Simulation summary

formula & system & method & remark & quadrupole coupling C_Q of ¹¹⁵In [MHz] & field-gradient asymmetry η \\
\hline
amorphous phase of In-Ga-Zn-O with 4:1:1 cation stoichiometry & In atom (bonded to 6 O; to 5 O without the defect; 3.06 Å from the defect) at interstitial H (charge -1; as a hydroxyl; nearest metals In at 2.4 Å, Zn at 2.6 Å, In at 2.8 Å, In at 2.8 Å and In at 3.1 Å) & r2SCAN meta-GGA & such values missed their lab check, which had only other elements; a learned potential made the glass; metals trap two of the electrons, and in HSE06 such forms are almost never as stable as charge +1; includes a lasting rearrangement of the glass & 195 & 0.32 \\